First-principles data

With r2SCAN+rVV10, we obtain for orthorhombic MnC₆S in Amm2 a ρ$_{calc}$ of 2.46 g/cm³, an E$_{hull}$ (compound itself excluded from the hull) of 126 meV per atom and a cohesion energy of 6.75 eV/atom. Calculations on orthorhombic Ra$_{5}$Mn$_{2}$O$_{9}$ in #44 with r2SCAN+U yield a highest magnetic moment on any atom of 2.59 μB, a saturation magnetization of 0.00 T and an E(lowest non-FM order) − E(FM) of -2 meV per magnetic atom. With r2SCAN+rVV10, we obtain for trigonal ZnB₂C₈N₈ in P3̄m1 an average volume per atom of 14.9 A^3/atom. With r2SCAN+rVV10, we obtain for trigonal Cr$_{2}$S$_{2}$BrCl in #156 an average volume per atom of 20.4 A^3/atom. With r2SCAN meta-GGA, we obtain for NaMgF3 in Im-3 a ρ$_{calc}$ of 3.06 g/cm³, an E$_{hull}$ (compound itself excluded from the hull) of 13 meV per atom and a cohesion energy of 4.58 eV/atom. When NaMgF3 (neighborite, Pnma) is measured, the density is 3.03 g/cm³. Calculations on CoAlH6 in R-3 with HSE06 hybrid DFT yield a calculated band gap of 2.83 eV. Calculations on monoclinic Ni$_{3}$Zr$_{4}$S$_{8}$ in #8 with HSE06 hybrid DFT yield a calculated band gap of 0.65 eV. With r2SCAN meta-GGA, we obtain for cubic Na$_{2}$ZnCl$_{4}$ in #227 a shear elastic modulus of 12.7 GPa and a Young's modulus of 33 GPa. With r2SCAN meta-GGA, we obtain for hexagonal BaGaSiH in #194 a calculated band gap of 0.24 eV. Calculations on orthorhombic BeCrVO$_{4}$ in #62 with r2SCAN meta-GGA yield a net spin moment of 0.00 μ_B/atom. Calculations on hexagonal TbRhBi in #186 with r2SCAN meta-GGA yield a formation energy per atom of -0.81 eV/atom. With r2SCAN meta-GGA, we obtain for tetragonal KIr$_{4}$ZnGaAs$_{2}$ in #123 a formation energy per atom of -0.39 eV/atom. Calculations on cubic Cs$_{2}$Pt in #225 with DFT (PBE) yield a formation energy per atom of -0.04 eV/atom. Calculations on La3Cu2Br2 in P-3m1 with r2SCAN meta-GGA yield a shear elastic modulus of 15 GPa and a Young's modulus of 40 GPa. Calculations on monoclinic K$_{2}$BiCl$_{6}$ in #14 (without spin polarization) with r2SCAN meta-GGA yield a ρ$_{calc}$ of 3.06 g/cm³, a cohesion energy of 2.83 eV/atom and a DOS(E$_{F}$) of 0.76 per eV per atom. Calculations on tetragonal CdPbPo$_{2}$ in #113 with r2SCAN+rVV10 yield a formation energy per atom of -0.24 eV/atom.